DFT results

We ran DFT (r2SCAN) on the (001) surface of PdSn3 (space group Cmce) (terminated by half a layer of Pd, with 3 Sn beneath) and found that its isotropic surface stress f (tensile positive) is 0.5 N/m.
When the (10-10) surface of LaMgPd (space group P-62m) (ending in La over Pd) is calculated with DFT (r2SCAN), the isotropic surface stress f (tensile positive) is 0.5 N/m.
We ran DFT (r2SCAN) on the (001) surface of LaMnSi (space group P4/nmm) (ending in La over Si) and found that its isotropic surface stress f (tensile positive) is 1.4 N/m.
We ran DFT (r2SCAN) on the (10-10) surface of D019 WIr3 (space group P63/mmc) (terminated by 2 Ir, with WIr beneath) and found that its isotropic surface stress f (tensile positive) is 3.3 N/m.